Computed values

Crystal & Case & Theory & Remark & Result \\
\hline
amorphous In-Zn oxide (In:Zn = 1:3) & O atom (bonded to 2 In and 3 Zn; 3.71 Å from the defect) at an O vacancy (charge +2; the missing O was bonded to 1 In and 3 Zn; nearest metals Zn at 2.2 Å, Zn at 2.4 Å, Zn at 2.4 Å, In at 2.6 Å and Zn at 3.1 Å) & DFT-r2SCAN & not checked against measurements; a learned potential made the glass; without the cell's charged background, about 0.2 eV higher per unit of positive charge; with the core hole its sign may differ & initial-state O 1s binding-energy shift (relative to its element's mean in the defect-free film) -0.26 eV; initial-state O 1s binding-energy shift (relative to the same atom without the defect) -0.18 eV \\
CH$_3$CH$_2$CH$_3$(ads) → CH$_3$CHCH$_3$(ads) + H(ads) on the W(110) surface & - & RPBE//rev-vdW-DF2 & the reactant is unbound in this method, so this means little & activation barrier from the adsorbed reactant 0.86 eV \\